First-principles data

A neutral C antisite on the N site (site 3 of 4) in monoclinic TiHf4CN4 (Cm, no. 8) (30-site supercell) was studied in PBE, where its mean radial displacement of the defect's first coordination shell (positive outward) equals -0.018 Å and its maximum host-atom displacement equals 0.023 Å. A neutral Sc antisite on the Al site in monoclinic AlCu2ScO4 (C2/m, no. 12) (32-site supercell) was studied in PBEsol, where its mean radial displacement of the defect's first coordination shell (positive outward) equals 0.151 Å and its maximum host-atom displacement equals 0.168 Å. Within PBE, a neutral Cu antisite on the Si site in tetragonal AlCuSiSe4 (I-4, no. 82) (35-site supercell) is found to have a mean radial displacement of the defect's first coordination shell (positive outward) of 0.067 Å and a maximum host-atom displacement of 0.077 Å. Within PBE, a neutral C vacancy (site 1 of 4) in monoclinic Mo4Ti4C5 (Cm, no. 8) (26-site supercell) is found to have a mean radial displacement of the defect's first coordination shell (positive outward) of 0.022 Å and a maximum host-atom displacement of 0.073 Å. A neutral Al-on-P antisite (next to 3 Al and 1 Ga) in GaAl5P6 (C222) (24-atom cell) was studied in PBE, where its mean radial displacement of the defect's first coordination shell (positive outward) equals 0.151 Å and its maximum host-atom displacement equals 0.192 Å. Within PBE, a neutral C antisite on the Ge site in rhombohedral Si2CGe (R3m, no. 160) (28-site supercell) is found to have a mean radial displacement of the defect's first coordination shell (positive outward) of -0.397 Å and a maximum host-atom displacement of 0.417 Å. A neutral Fe vacancy (site 2 of 2) in triclinic NiPdFe2Sb12 (P-1, no. 2) (32-site supercell) was studied in PBE, where its mean radial displacement of the defect's first coordination shell (positive outward) equals -0.015 Å and its maximum host-atom displacement equals 0.089 Å. Within PBE, a neutral P-on-As antisite in In3AlP3As (Pm) (32-atom cell) is found to have a mean radial displacement of the defect's first coordination shell (positive outward) of -0.066 Å and a maximum host-atom displacement of 0.072 Å. A neutral Mg vacancy (site 1 of 2) in tetragonal SnMg2SiN4 (I-4, no. 82) (32-site supercell) was studied in LDA, where its mean radial displacement of the defect's first coordination shell (positive outward) equals 0.197 Å and its maximum host-atom displacement equals 0.198 Å. A neutral Si antisite on the Pd site (site 1 of 2) in orthorhombic PdPt3Si2 (Amm2, no. 38) (36-site supercell) was studied in PBEsol, where its mean radial displacement of the defect's first coordination shell (positive outward) equals 0.026 Å and its maximum host-atom displacement equals 0.259 Å. Within PBE, a neutral Al vacancy in rhombohedral AlGa2InO6 (R3, no. 146) (40-site supercell) is found to have a mean radial displacement of the defect's first coordination shell (positive outward) of 0.214 Å and a maximum host-atom displacement of 0.249 Å. A neutral S vacancy in MnSbS3 (R-3) (30-atom cell) was studied in rVV10, where its mean radial displacement of the defect's first coordination shell (positive outward) equals -0.058 Å and its maximum host-atom displacement equals 0.397 Å. A neutral Si vacancy (next to 1 Ge, 1 Si and 2 Sn) in trigonal Sn2GeSi9 (P31m, no. 157) (36-site supercell) was studied in r2SCAN, where its mean radial displacement of the defect's first coordination shell (positive outward) equals -0.245 Å and its maximum host-atom displacement equals 0.395 Å. A neutral La vacancy in tetragonal AlLaO3 (I4/mcm, no. 140) (40-site supercell) was studied in PBE, where its mean radial displacement of the defect's first coordination shell (positive outward) equals 0.090 Å and its maximum host-atom displacement equals 0.303 Å. A neutral Se vacancy (next to 4 Cd) in CdZnSSe (P3m1) (32-atom cell) was studied in PBE, where its mean radial displacement of the defect's first coordination shell (positive outward) equals -0.213 Å and its maximum host-atom displacement equals 0.700 Å. A neutral Hf vacancy (site 1 of 3) in trigonal ZrHf5N6 (P-3m1, no. 164) (36-site supercell) was studied in PBE, where its mean radial displacement of the defect's first coordination shell (positive outward) equals 0.083 Å and its maximum host-atom displacement equals 0.089 Å. A neutral S vacancy in trigonal Al4TeSe2S (P3m1, no. 156) (32-site supercell) was studied in PBE+D3(BJ), where its mean radial displacement of the defect's first coordination shell (positive outward) equals -0.210 Å and its maximum host-atom displacement equals 0.210 Å. A neutral F vacancy (next to 1 Co and 2 Ni) in CoNiF4 (Cmmm) (24-atom cell) was studied in PBE, where its mean radial displacement of the defect's first coordination shell (positive outward) equals -0.021 Å and its maximum host-atom displacement equals 0.087 Å. Within r2SCAN, a neutral Ti vacancy in trigonal Ti3O (P-31c, no. 163) (48-site supercell) is found to have a mean radial displacement of the defect's first coordination shell (positive outward) of 0.083 Å and a maximum host-atom displacement of 0.094 Å. A neutral Au vacancy in orthorhombic BeAuSb (Cmc21, no. 36) (24-site supercell) was studied in PBEsol, where its mean radial displacement of the defect's first coordination shell (positive outward) equals -0.145 Å and its maximum host-atom displacement equals 0.386 Å. Within PBE, a neutral Pd antisite on the Zn site in orthorhombic ZnPd2 (Pnma, no. 62) (24-site supercell) is found to have a mean radial displacement of the defect's first coordination shell (positive outward) of 0.040 Å and a maximum host-atom displacement of 0.101 Å. A neutral In vacancy (site 2 of 7) in rhombohedral In7P2As5 (R3m, no. 160) (42-site supercell) was studied in r2SCAN, where its mean radial displacement of the defect's first coordination shell (positive outward) equals -0.271 Å and its maximum host-atom displacement equals 0.289 Å. A neutral C vacancy in dolomite (MgCaC2O6) (40-site supercell) was studied in PBEsol, where its mean radial displacement of the defect's first coordination shell (positive outward) equals -0.232 Å and its maximum host-atom displacement equals 0.371 Å. A neutral vanadium vacancy in trigonal VSe2 (P-3m1, no. 164) (24-site supercell) was studied in PBE+D3(BJ), where its mean radial displacement of the defect's first coordination shell (positive outward) equals -0.077 Å and its maximum host-atom displacement equals 0.086 Å. A neutral O vacancy (site 2 of 3) in beta-Ga2O3 (C2/m, no. 12) (30-site supercell) was studied in PBEsol, where its mean radial displacement of the defect's first coordination shell (positive outward) equals -0.038 Å and its maximum host-atom displacement equals 0.361 Å. Within LDA, a neutral Ga vacancy in orthorhombic AlGaInAs3 (Pmm2, no. 25) (24-site supercell) is found to have a mean radial displacement of the defect's first coordination shell (positive outward) of -0.312 Å and a maximum host-atom displacement of 0.558 Å. Within LDA, a neutral Ta vacancy in hexagonal Nb2TaN3 (P-6m2, no. 187) (24-site supercell) is found to have a mean radial displacement of the defect's first coordination shell (positive outward) of 0.086 Å and a maximum host-atom displacement of 0.111 Å. Within r2SCAN, a neutral Si vacancy (5-fold site) in LaIrSi3 (I4mm) (45-atom cell) is found to have a mean radial displacement of the defect's first coordination shell (positive outward) of 0.172 Å and a maximum host-atom displacement of 0.211 Å. Within PBEsol, a neutral Zn vacancy (site 2 of 4) in rhombohedral Zn4MgO5 (R3m, no. 160) (30-site supercell) is found to have a mean radial displacement of the defect's first coordination shell (positive outward) of 0.210 Å and a maximum host-atom displacement of 0.228 Å. A neutral Te vacancy in tetragonal LiKTe (P4/nmm, no. 129) (biaxially strained by -1% in the (001) plane, cell of 24 atoms) was studied in PBE, where its mean radial displacement of the defect's first coordination shell (positive outward) equals -0.009 Å and its maximum host-atom displacement equals 0.033 Å. Within LDA, a neutral Ti antisite on the Sr site in cubic TiSrO3 (Pm-3m, no. 221) (40-site supercell) is found to have a mean radial displacement of the defect's first coordination shell (positive outward) of -0.064 Å and a maximum host-atom displacement of 0.064 Å. A neutral Si vacancy (site 2 of 4) in orthorhombic TaTiSi4 (Amm2, no. 38) (30-site supercell) was studied in r2SCAN, where its mean radial displacement of the defect's first coordination shell (positive outward) equals -0.059 Å and its maximum host-atom displacement equals 0.279 Å.